DFT results

Formula  System  Theory  Remark  Result
bare rutile TiO2(110)  ordered monolayer of the phosphonic acid C12H27O3P (R-PO(OH)2 → RPO3H* + H*, R = dodecyl, H* on a surface anion)  optB88-vdW on rev-vdW-DF2 geometries  not checked against measurements; sensitive to the slab's thickness; a small difference, which magnifies errors; at one density or more, protons moved, so the layer isn't quite the equation's product  differential reaction energy per molecule from 2.61 to 3.49 molecules/nm² (negative = favorable) -3.3 eV
bare TiN(100)  reaction [C4H9S]* + Hf(NMe2)4 → NMe2* + [C4H9S]Hf(NMe2)3 (Hf(NMe2)4 = tetrakis(dimethylamido)hafnium) at a full inhibitor layer of butanethiol (bound by BuSH → C4H9S* + ½ H2; 5.6 per nm²), 1.78 nm² cell  optB88-vdW//r²SCAN+rVV10  not checked against measurements; from a constrained structure, not a true saddle; its electronic state is in doubt; the reference layer relaxed to a lower form  reaction barrier from the adsorbed state 7.11 eV